* ZrVSi (space group P4/nmm), element: Zr: r2SCAN, with a core hole mean Zr 3d5/2 BE (with core hole) 178.61 eV, span of 3d5/2 XPS binding energies over all zirconium sites 0.00 eV